With RPBE on rescaled r2SCAN geometries, we obtain for (110) cleavage through a layer of substitutional Al on Ni sites in NiAl (space group Pm-3m, no. 221) (Al coverage 2.16 nm⁻², or 1 per 4 primitive cells of the plane, charge-neutral cell, cleaved across a 2.02 Å interplanar gap, both faces terminated by Ni and Al) (remark: not checked against measurements) a change in relaxed work of separation per Al atom (bulk-to-surface segregation energy, negative if embrittling) of -1.13 eV, a relative change in relaxed work of separation with respect to the pure crystal of -13.1 % and a relaxed work of separation W_sep (both surfaces combined) of 2.50 J m-2.